DFT results

We ran DFT (r2SCAN) on hexagonal Zn₃Ga₃Al (P6₃/m) and found that its calculated VBM–CBM gap is 0.00 eV.